First-principles data

hybrid DFT (HSE06) gives oxygen vacancy with incorporated hydrogen near the interface of amorphous SiO₂ on amorphous InGaZnO₄, model 2 (0.4 Å deep in a-SiO₂, measured from interface 1) (remark: one site in one model; includes a wider rearrangement of the stack; not checked against measurements) a binding energy of H relative to a free H atom (positive if bound), charge state +1 before and after binding of 3.89 eV, a binding energy of H relative to a free H atom (positive if bound), charge state 0 before and after binding of 0.85 eV and a H binding energy with EF at the conduction band edge of a-InGaZnO₄ (free-atom reference, positive = bound) of 2.65 eV.
HISS gives tin substituting for gallium together with added hydrogen near the amorphous Al₂O₃/amorphous InGaZnO₄ interface (0.6 Å deep in a-InGaZnO₄, measured from interface 1) (remark: one site in one model; not checked against measurements) an energy required to remove the H atom to a free atom, with the Fermi level at the VBM of amorphous InGaZnO₄ of 6.08 eV and an energy gain on capture of a free H atom (positive if bound), Fermi level at the centre of the a-InGaZnO₄ gap of 4.30 eV.